According to PBE+D3(BJ), a sheet of HfZrS3Te in Cm (2 layers) (remark: doubtful) has a N(E) within ~0.2 eV of E_F of 0.111 states/eV per atom.

At the optB88-vdW level, tetragonal LaIrP in #109 shows a N(E) within ~0.2 eV of E_F of 0.640 states/eV per atom.

According to LDA+SOC, monoclinic MoReS4 in #6 has a N(E) within ~0.2 eV of E_F of 0.466 states/eV per atom.

At the DFT (PBE) level, a (10-10) film of RhBi (about 7 Å thick, with Mg for the outermost Bi) (remark: doubtful) shows a N(E) within ~0.2 eV of E_F of 0.590 states/eV per atom.